First-principles data

According to AM05, BaPdAs (space group No. 187) has a volume of 25.6 Å³ per atom.
According to r²SCAN, Cu2Co2PtNi (space group No. 123) (+0.5% biaxial strain in the (001) plane) has a volume of 12.0 Å³ per atom.
At the TM level, HfMoSn2S8 (space group C2/m) shows a volume of 22.0 Å³ per atom.
According to AM05, AgLaCuGa2 (space group I-4m2) has a volume of 19.3 Å³ per atom.
At the BEEF-vdW level, BeZn4S5 (space group No. 119) (+2.4% biaxial strain in the (001) plane) shows a volume of 19.6 Å³ per atom.
At the rVV10 level, ZrPt2S5Se (space group No. 156) shows a volume of 20.9 Å³ per atom.
At the HSE level, HfMoTi2N4 (space group Pmm2) shows a volume of 10.0 Å³ per atom.
At the DFT-LDA level, Ga2SiS (space group No. 122) (+2% uniaxial strain along [100]) shows a volume of 20.9 Å³ per atom.